DFT results

ordered In0.5Ga0.25Al0.25Sb0.5As0.5 (space group Cm), (4,4) superlattice by r²SCAN -> average distance between Sb and its 4 nearest neighbours 2.725 Å, average distance between As and its 4 nearest neighbours 2.588 Å
ordered InSb0.25As0.5P0.25 (space group Cm), (1,1) superlattice by r²SCAN -> average distance between Sb and its 4 nearest neighbours 2.774 Å, average distance between P and its 4 nearest neighbours 2.607 Å